DFT results

With rev-vdW-DF2, we obtain for 6-layer WSe2 (stacking AbA, CaC, AbA, BcB, CaC, AbA) (stacking order: bottom → top, anions: uppercase) (remark: not checked against measurements; sensitive to the choice of valence shells) a perpendicular separation of neighbouring atomic planes across the gap between layers 1 and 2 from the bottom of 3.184 angstrom, a perpendicular separation of neighbouring atomic planes across the gap between layers 2 and 3 from the bottom of 3.184 angstrom, a perpendicular separation of neighbouring atomic planes across the gap between layers 3 and 4 from the bottom of 3.185 angstrom, a perpendicular separation of neighbouring atomic planes across the gap between layers 4 and 5 from the bottom of 3.184 angstrom and a perpendicular separation of neighbouring atomic planes across the gap between layers 5 and 6 from the bottom of 3.184 angstrom.